Computed values

Formula, Symmetry, Functional, Result
tetragonal Pd7CaAs2, I4/mmm, r²SCAN, modulus of elasticity in shear 36.1 GPa; Young modulus 99.2 GPa; Poisson's ratio 0.37; D_calc 9.19 g/cm³; bulk modulus B 130 GPa; universal anisotropy index (5G_V/GR + KV/KR − 6) 0.25
NaIn2UBr8, P2/m, r2SCAN+rVV10, computed band gap 0.00 eV